crystal & space group & case & theory & remark & surface energy per unit area [J m-2] \\
\hline
ScPd4Au5 & P-1 & (001) facet, 18.2 Å film & HSE06 & doubtful: it includes the strain energy of another functional's geometry & 1.20 \\